Simulation summary

crystal  space group  case  functional  remark  surface energy [J/m2]
ThCs<sub>2</sub>I<sub>6</sub> (111) surface  Fm-3m  20.6 Å slab  DFT (PBEsol)  -  0.0
Pd3CuGa2  P4/mmm  (110) surface, 4.4 Å film  r2SCAN+SOC  doubtful: it includes the strain energy of another functional's geometry  1.1
Sn<sub>2</sub>Pd<sub>4</sub>La (001) surface  P4<sub>2</sub>/mnm  8.5 Å slab  HSE06 hybrid DFT  doubtful: it includes the strain energy of another functional's geometry  1.3
PtPd3  I4/mmm  (100) surface, 3.9 Å film  EAM (force field)  -  1.9
Fe<sub>7</sub>Si (100) surface  I4/mmm  5.9 Å slab  r2SCAN meta-GGA  doubtful: it includes the strain energy of another functional's geometry  2.3
AgNiSr<sub>3</sub> (110) surface  C2/m  12.0 Å slab  DFT (PBEsol)  -  0.6
FeB-type lanthanum monosilicide (001) surface  -  6.0 Å slab  PET-MAD-S 1.6 (machine-learned potential)  -  1.2
Hf2CuGe2  C2/m  (010) surface, 5.7 Å film  SevenNet-0 (machine-learned potential)  -  1.6
Ga<sub>2</sub>In<sub>2</sub>La<sub>3</sub> (010) surface  C2/m  10.4 Å slab  DFT (PBEsol)  -  1.0
GaMn<sub>2</sub>Cr (110) surface  P4/mmm  6.0 Å slab  DFT (PBEsol)  doubtful  2.1
LiMgCl2Br  P21/m  (010) surface, 5.6 Å film  HSE06 hybrid DFT  -  0.2
InPtMg (110) surface  F-43m  6.7 Å slab  PET-OMat-S (machine-learned potential)  -  0.8